Computed values

## CuAu-ordered Ga2SbAs [P-4m2, tetragonal], Sb_i (q = 0), 32-atom supercell, referenced to the pure elements
PBE+D3(BJ) results
remark: doubtful: it includes the strain energy of another functional's geometry
formation enthalpy: 2.9 eV